{"compound": "zinc metasilicate", "space_group": "R32", "system": "-0.5% biaxial strain in the (0001) plane", "method": "DFT-PBEsol", "lattice strain Δd/d0 of the (0001) planes [%]": 0.279}
{"compound": "Cd2Al2Se3Te2", "space_group": "P-3m1", "system": "-1.5% biaxial strain in the (0001) plane", "method": "HSE06+D3", "lattice strain Δd/d0 of the (0001) planes [%]": 0.915}
{"compound": "Zr3Ta4C7", "space_group": "R3m", "system": "-3% biaxial strain in the (0001) plane", "method": "DFT-r2SCAN", "lattice strain Δd/d0 of the (0001) planes [%]": 1.863}
{"compound": "HfTiNi2Si2", "space_group": "R3m", "system": "-1.5% biaxial strain in the (0001) plane", "method": "DFT-HSE06", "lattice strain Δd/d0 of the (0001) planes [%]": 0.996}
{"compound": "PbBi2S4", "space_group": "R-3m", "system": "-2% biaxial strain in the (0001) plane", "method": "r²SCAN+rVV10", "lattice strain Δd/d0 of the (0001) planes [%]": 2.118}
{"compound": "Sn6GeSi3", "space_group": "R3m", "system": "-1.5% biaxial strain in the (0001) plane", "method": "DFT-r2SCAN", "lattice strain Δd/d0 of the (0001) planes [%]": 0.744}
{"compound": "U3RuRh2Sn3", "space_group": "P-6", "system": "+0.5% biaxial strain in the (0001) plane", "method": "DFT-PBEsol", "lattice strain Δd/d0 of the (0001) planes [%]": -0.576}
{"compound": "Y2Zr2Rh3", "space_group": "R-3m", "system": "-1% biaxial strain in the (0001) plane", "method": "DFT-r2SCAN", "lattice strain Δd/d0 of the (0001) planes [%]": 1.718}
{"compound": "In2Al4P3Sb3", "space_group": "P3m1", "system": "-1% biaxial strain in the (0001) plane", "method": "DFT-r2SCAN", "lattice strain Δd/d0 of the (0001) planes [%]": 0.514}
{"compound": "TiZrTaSe6", "space_group": "P3m1", "system": "+3% biaxial strain in the (0001) plane", "method": "r²SCAN+rVV10", "lattice strain Δd/d0 of the (0001) planes [%]": -1.510}
{"compound": "Hf2SnSSe5", "space_group": "P3m1", "system": "-2% biaxial strain in the (0001) plane", "method": "HSE06+D3", "lattice strain Δd/d0 of the (0001) planes [%]": 0.911}
{"compound": "BaIrGeO6", "space_group": "P312", "system": "+2% biaxial strain in the (0001) plane", "method": "DFT-r2SCAN", "lattice strain Δd/d0 of the (0001) planes [%]": -1.879}
{"compound": "B5PAs3Sb", "space_group": "R3m", "system": "-1% biaxial strain in the (0001) plane", "method": "DFT-r2SCAN", "lattice strain Δd/d0 of the (0001) planes [%]": 0.225}
{"compound": "CuGaSi2O6", "space_group": "R3", "system": "+2% biaxial strain in the (0001) plane", "method": "DFT-HSE06", "lattice strain Δd/d0 of the (0001) planes [%]": -1.195}
{"compound": "Hf3S4SeTe", "space_group": "P3m1", "system": "+1.6% biaxial strain in the (0001) plane", "method": "r²SCAN+D3(BJ)", "lattice strain Δd/d0 of the (0001) planes [%]": -0.800}
{"compound": "RbKSrCr2O8", "space_group": "R3m", "system": "+1.5% biaxial strain in the (0001) plane", "method": "DFT-HSE06", "lattice strain Δd/d0 of the (0001) planes [%]": -0.888}
{"compound": "chromium gallium carbide MAX phase", "system": "-3% biaxial strain in the (0001) plane", "method": "DFT-r2SCAN", "lattice strain Δd/d0 of the (0001) planes [%]": 2.324}
{"compound": "MgPbSSe", "space_group": "P-6m2", "system": "+0.8% biaxial strain in the (0001) plane", "method": "DFT-PBEsol", "lattice strain Δd/d0 of the (0001) planes [%]": -0.479}
{"compound": "Bi2Ge3O9", "space_group": "P63/m", "system": "+1% biaxial strain in the (0001) plane", "method": "DFT-r2SCAN", "lattice strain Δd/d0 of the (0001) planes [%]": -0.789}
{"compound": "YLuN2", "space_group": "P-3m1", "system": "+2.4% biaxial strain in the (0001) plane", "method": "DFT-HSE06", "lattice strain Δd/d0 of the (0001) planes [%]": -1.048}
{"compound": "Ga3AlTeSe3", "space_group": "P3m1", "system": "+1% biaxial strain in the (0001) plane", "method": "HSE06+D3", "lattice strain Δd/d0 of the (0001) planes [%]": -0.501}
{"compound": "TiCo7", "space_group": "P-6m2", "system": "+0.75% biaxial strain in the (0001) plane", "method": "DFT-PBEsol", "remark": "doubtful", "lattice strain Δd/d0 of the (0001) planes [%]": -0.453}
{"compound": "Zr3IrCoNiAl3", "space_group": "P-6", "system": "+2.4% biaxial strain in the (0001) plane", "method": "DFT-r2SCAN", "lattice strain Δd/d0 of the (0001) planes [%]": -3.613}
{"compound": "PtNi2Ge4", "space_group": "R-3m", "system": "+2.4% biaxial strain in the (0001) plane", "method": "DFT-r2SCAN", "lattice strain Δd/d0 of the (0001) planes [%]": -1.229}
{"compound": "W3S2Se2Te2", "space_group": "P3m1", "system": "-1% biaxial strain in the (0001) plane", "method": "r²SCAN+D3(BJ)", "lattice strain Δd/d0 of the (0001) planes [%]": 0.350}
{"compound": "Hf2SSe3", "space_group": "P3m1", "system": "-3% biaxial strain in the (0001) plane", "method": "r²SCAN+D3(BJ)", "lattice strain Δd/d0 of the (0001) planes [%]": 1.262}
{"compound": "In2Al4As3P3", "space_group": "P3m1", "system": "-1.5% biaxial strain in the (0001) plane", "method": "DFT-HSE06", "lattice strain Δd/d0 of the (0001) planes [%]": 0.806}
{"compound": "epsilon-triiron carbide", "system": "-2.25% biaxial strain in the (0001) plane", "method": "DFT-PBEsol", "lattice strain Δd/d0 of the (0001) planes [%]": 2.136}
{"compound": "TiCrP", "space_group": "P-62m", "system": "+1.6% biaxial strain in the (0001) plane", "method": "DFT-r2SCAN", "lattice strain Δd/d0 of the (0001) planes [%]": -1.199}
{"compound": "HfZr", "space_group": "P-6m2", "system": "+1% biaxial strain in the (0001) plane", "method": "DFT-r2SCAN", "lattice strain Δd/d0 of the (0001) planes [%]": -0.633}
{"compound": "Mn2Rh3Sb", "space_group": "P-3m1", "system": "-1.5% biaxial strain in the (0001) plane", "method": "DFT-PBEsol", "lattice strain Δd/d0 of the (0001) planes [%]": 1.323}
{"compound": "MgHg5S2Te4", "space_group": "P3m1", "system": "+2.4% biaxial strain in the (0001) plane", "method": "DFT-r2SCAN", "lattice strain Δd/d0 of the (0001) planes [%]": -1.891}